Computed values

| formula | space group | functional | remark | result |
|---|---|---|---|---|
| Hg3ZnF4 | P21/c | HSE06 hybrid DFT | - | calculated least direct gap 2.26 eV |
| S4 Tl2 Zn3 | Ibam, no. 72 | HSE06 hybrid DFT | - | calculated least direct gap 2.32 eV; calculated band gap with spin-orbit coupling 2.09 eV |
| NaHg2AlO4 | P2/c | HSE06 hybrid DFT | - | calculated least direct gap 3.59 eV |
| PrNdF6 | P321 | HSE06 hybrid DFT | 4f levels left out | calculated least direct gap 9.97 eV |
| In1 S2 Sc1 | C2/c, no. 15 | HSE06 hybrid DFT | - | calculated least direct gap 1.69 eV; calculated band gap with spin-orbit coupling 1.47 eV |
| Cd1 Li2 Se4 Si1 | Pmn2_1, no. 31 | HSE06+D3 | - | calculated least direct gap 3.17 eV; calculated band gap with spin-orbit coupling 3.07 eV; density 4.31 g/cm³; energy above competing phases -22 meV/atom |
| MgBeTe2 | I-42d | HSE06 hybrid DFT | - | calculated least direct gap 2.87 eV |
| K4BeP2 | R-3m | HSE06 hybrid DFT | - | calculated least direct gap 1.86 eV |